DFT results

| formula | symmetry | method | frequency of the lowest Γ-point optical mode (negative values denote imaginary frequencies) [1/cm] |
|---|---|---|---|
| Ag12Al5Sn | P-62m, #189 | MACE-MPA-0 (machine-learned potential) | 51.33 |